DFT results

| Compound | Space group | Case | Theory | Result | experiment |
|---|---|---|---|---|---|
| ordered LaAl0.5Ga0.5O3 | P21/c | - | PBEsol | K0 182 GPa | - |
| Fr2NaAsBr6 | Fm-3m | - | PBEsol | average volume per atom 34 Å³/atom | - |
| Rh2AgGa2 | P4/mbm | neutral Ga vacancy, 30-atom cell | r2SCAN+SOC | electronic density of states near the Fermi level (within about 0.4 eV) 0.421 states/eV per atom | - |
| SnPS3 | R-3 | - | r2SCAN+rVV10 | unit cell dimension a 6.583 Å; c 19.17 Å; density 3.405 g/cc; average nearest-neighbor distance ⟨dNN⟩ 2.204 Å; average spacing between neighboring layers 6.390 Å | SnPS3 (Pc): density = 3.56 g/cm³ |